Computed values

When I4/mcm TiSb2 (101) deposited on Ia-3 In2O3 (110) is calculated with r2SCAN+rVV10 with HSE06 band edges (remark: this method failed a lab check: a barrier's change between two metals on one substrate), the Schottky barrier to the conduction band is -0.34 eV and the Schottky barrier to the valence band is 2.94 eV.

We ran r2SCAN on Sb in place of Ge or Si at the interface of Si0.5Ge0.5 on Si(001) (1.69×10¹⁴ per cm²) (remark: the alloy is an ordered stand-in) and found that its E_rel (Si site, Si0.5Ge0.5 interior, main interface site = 0) is 0.07 eV and its E_rel (Ge site, Si0.5Ge0.5 interior, main interface site = 0) is 0.06 eV.

When Im-3m W(100) on I4/mmm Ba4As2O(001) is calculated with r2SCAN+rVV10 (remark: this method failed a lab check: work of separation), the work of separation per unit area is 1.74 J m⁻².

We ran HSE06+SOC on Zn0.875Mg0.125S0.0625Se0.9375/ZnS0.3125Se0.5Te0.1875 on GaAs(001) and found that its barrier height for electrons going from Zn0.875Mg0.125S0.0625Se0.9375 to ZnS0.3125Se0.5Te0.1875 is 0.021 eV, its barrier height for holes going from Zn0.875Mg0.125S0.0625Se0.9375 to ZnS0.3125Se0.5Te0.1875 is -0.363 eV, its calculated bandgap of Zn0.875Mg0.125S0.0625Se0.9375 is 2.458 eV and its calculated bandgap of ZnS0.3125Se0.5Te0.1875 is 2.115 eV.